DFT results

crystal & case & theory & remark & electronic reaction energy ΔE$_{r}$ [eV] & reaction free energy at 200 °C with each gas at 1 bar [eV] & reaction free energy at 300 °C with each gas at 1 bar [eV] & reaction free energy at 400 °C with each gas at 1 bar [eV] \\
\hline
reaction Rh(acac)3(g) + 9 NH3(g) → Rh(s) + 9 HCN(g) + 6 CO(g) + 39/2 H2(g) & acac: acetylacetonate & rev-vdW-DF2 & this method missed its lab check, putting depositions too far uphill & 28.69 & 7.61 & 4.23 & 0.82 \\
solid molybdenum formation via MoCl$_{5}$(g) + 5/2 CH$_{3}$CH$_{2}$OH(g) → Mo(s) + 5/2 CH$_{3}$CHO(g) + 5 HCl(g) & - & rev-vdW-DF2 & this method missed its lab check, putting depositions too far uphill & 2.87 & -0.41 & -0.95 & -1.50 \\
the reaction Ru(C6H6)(chd)(g) + 12 HCOOH(g) → Ru(s) + 24 CO(g) + 19 H2(g) & chd: 1,3-cyclohexadiene & RPBE//rev-vdW-DF2 & this method missed its lab check, putting depositions too far uphill & 24.28 & -0.74 & -4.92 & -9.12 \\
reaction Ir(cod)Cp(g) + 26 HCOOH(g) → Ir(s) + 39 CO(g) + 43/2 H2(g) + 13 H2O(g) & cod: 1,5-cyclooctadiene & r²SCAN+rVV10//rev-vdW-DF2 & this method missed its lab check, putting depositions too far uphill & 45.11 & 6.79 & 0.17 & -6.46 \\
reaction Mo((CH3)3CN)2(N(CH3)2)2(g) + Si2H6(g) → MoSi2(s) + 2 CH3C(CH2)CH3(g) + 2 CH3NCH2(g) + 5 H2(g) + N2(g) & - & optB88-vdW//rev-vdW-DF2 & this method missed its lab check, putting depositions too far uphill & 2.55 & -3.40 & -4.45 & -5.52 \\